## BaMgO2 (barium magnesium oxide) [P4/nmm, tetragonal]
r²SCAN results
remark: without LO-TO splitting
highest Γ-point phonon frequency: 550 cm^-1

## AsCa4ClTe2 [I4/mmm, tetragonal]
GGA-PBEsol results
remark: without LO-TO splitting
highest Γ-point phonon frequency: 215 cm^-1

## intermetallic Ag3PdCu2Sn2 [Amm2, orthorhombic]
GGA-PBEsol results
remark: without LO-TO splitting
highest Γ-point phonon frequency: 185 cm^-1

## intermetallic Ti2PdAl3 [R-3m, rhombohedral]
EAM (force field) results
remark: doubtful: it relaxed to a cell whose proportions differ from the given one's by over 8%; without LO-TO splitting
highest Γ-point phonon frequency: 425 cm^-1

## Ca4Ga6O13 (calcium gallium oxide) [I-43m, cubic]
r²SCAN results
remark: without LO-TO splitting
highest Γ-point phonon frequency: 753 cm^-1

## BiHg4P2Rb [R-3m, rhombohedral]
GGA-PBEsol results
remark: without LO-TO splitting
highest Γ-point phonon frequency: 223 cm^-1

## intermetallic Pd2AgZn [Fm-3m, cubic]
HSE06 results
remark: without LO-TO splitting
highest Γ-point phonon frequency: 192 cm^-1

## Sr2CuPbTe4 [P2/m]
PET-OMat-S (machine-learned potential) results
remark: without LO-TO splitting
highest Γ-point phonon frequency: 154 cm^-1